N12 gives orthorhombic NaAgSe (Cmme) a bulk elastic modulus of 24 GPa.
PET-MAD-S 1.6 (machine-learned potential) predicts that monoclinic AgBi2S3F (P2_1/m) has a bulk elastic modulus of 38 GPa.
LDA gives cubic BaSrHgSn (F-43m) a bulk elastic modulus of 37 GPa.
SevenNet-0 (machine-learned potential) predicts that orthorhombic NiSn2 (Fmmm) has a bulk elastic modulus of 103 GPa.
MACE-MPA-0 (machine-learned potential) predicts that orthorhombic Y5ScIr3Pd3 (Imm2) has a bulk elastic modulus of 113 GPa.
PET-OMAD-S (machine-learned potential) predicts that Ta6HgAu (P4/mmm) has a bulk elastic modulus of 187 GPa.
PET-MAD-S 1.6 (machine-learned potential) gives cubic Rb2SiH6 (Fm-3m) a bulk elastic modulus of 19 GPa.
r2SCAN predicts that rhombohedral SO3 (R-3c) has a bulk elastic modulus of 202 GPa.
PET-OMat-S (machine-learned potential) gives monoclinic VMoB2 (Cm) a bulk elastic modulus of 281 GPa.
PET-MAD-S 1.6 (machine-learned potential) predicts that rhombohedral Mg2RhAl3 (R-3m) has a bulk elastic modulus of 87 GPa.
PET-OMat-S (machine-learned potential) predicts that cubic Si3Bi4 (P-43m) has a bulk elastic modulus of 36 GPa.
SevenNet-l3i5 (machine-learned potential) predicts that rhombohedral InGaMgS4 (R3m) has a bulk elastic modulus of 65 GPa.